Simulation summary

formula & symmetry & theory & result \\
\hline
triclinic C₁₀H₁₄Cu₂N₄O₈ & P1̄ & r2SCAN+rVV10 & average Bader charge of Cu 1.22 e; average Bader charge of C 0.54 e; average Bader charge of O -1.24 e; average Bader charge of N -0.84 e; average Bader charge of H 0.39 e \\
monoclinic TlCd₂InCl₈ & C2/m & r2SCAN+rVV10 & energy separation ΔE to the next valence band 0.48 eV \\
tetragonal HfZr₂Pd₉ & P4/mmm & r²SCAN & calculated bandgap 0.00 eV \\
rhombohedral Sr₃Ga₂(SeO₃)₆ & R3̄c & r²SCAN & electron eff. mass (ab plane) 1.4 m_0; m_e*[001] 4.9 m_0 \\